DFT results

| crystal | system | method | remark | ¹⁷O quadrupolar coupling constant C_Q [MHz] |
|---|---|---|---|---|
| a-InGaZnO4 model prepared by cooling at 270 K/ps | O atom (bonded to 1 In and 2 Ga; 3.48 Å from the defect) at interstitial H (charge -1; as a hydroxyl; nearest metals Zn at 2.4 Å, Ga at 2.4 Å, Ga at 2.5 Å, In at 2.7 Å and Zn at 2.7 Å) | HSE06 on r2SCAN geometries | such values missed their lab check; a learned potential made the glass; the structure isn't a minimum in HSE06; it may ionize in a larger cell; metals trap two of the electrons, and in HSE06 such forms are almost never as stable as charge +1 | 5.77 |